DFT results

We ran r²SCAN+rVV10 on Ce1 Cl6 Li2 (space group P-31c, trigonal) and found that its theoretical lowest direct bandgap is 1.87 eV.